When Fe3Al2Ge (space group P63/mmc) is calculated with r2SCAN, the V_zz at the Ge nucleus is -15.7 ×10²¹ V/m², the EFG asymmetry parameter η at the Ge site is 0.00, the modulus of the germanium nuclear quadrupole coupling e²Qq/h is 74.6 MHz and the highest zero-field quadrupole resonance frequency of the Ge nuclei is 12.4 MHz.
We ran r2SCAN on SrP5 (space group P21) and found that its cell volume per atom is 23.2 Å³/atom.
When SrLaAlO4 (space group I4mm) is calculated with r2SCAN, the electron eff. mass (ab plane) is 0.61 m_0 and the m_e*[001] is 1.0 m_0.
When Hf4V2C3S3 (space group C2/c) is calculated with r2SCAN, the shortest V–C distance is 2.16 angstrom, the shortest Hf–C distance is 2.24 angstrom and the shortest V–S distance is 2.57 angstrom.
We ran r2SCAN+U+rVV10 on NaAgCoBr4 (space group I-4) and found that its formation enthalpy is -0.85 eV/atom.
We ran r2SCAN + spin-orbit coupling on InSiAs (space group Imm2) and found that its spin-orbit splitting energy Δ_0 of the valence band is 0.25 eV, its valence-band spin-splitting energy is 0.00 meV, its spin-splitting coefficient α_VB is 0.16 eV Å and its conduction band spin-splitting energy is 0.00 meV.
When Ba2GaAmSe5 (space group P-1) is calculated with r2SCAN+rVV10, the average atomic basin volume of barium from Bader analysis is 27.2 Å³, the average atomic basin volume of gallium from Bader analysis is 13.6 Å³, the average atomic basin volume of americium from Bader analysis is 21.6 Å³ and the average atomic basin volume of selenium from Bader analysis is 35.3 Å³.
When HfSb2 (space group P4/nmm) is calculated with r2SCAN, the ratio of absorption cross-section to particle volume for a small sphere suspended in water at wavelengths of 400 to 700 nm is 10 μm²/μm³ and the ratio of absorption cross-section to particle volume for a small sphere suspended in water at wavelengths of 700 to 1350 nm is 3.9 μm²/μm³.
When Tl2Cu3NpF12 (space group R-3m) is calculated with r2SCAN+U+rVV10, the theoretical minimum direct band gap is 1.15 eV and the bandgap calculated with spin–orbit coupling (SOC) is 0.91 eV.
We ran r2SCAN on Ca5CuAg4 (space group P4/mmm) and found that its bulk modulus B is 41 GPa.
When Ca3Ag3In8 (space group Immm) is calculated with r2SCAN, the average Ca Bader charge is 1.38 e, the average Ag Bader charge is -0.43 e and the average In Bader charge is -0.36 e.
When RuP3O9 (space group C2/c) is calculated with r2SCAN, the net spin moment is 0.00 Bohr magnetons per atom.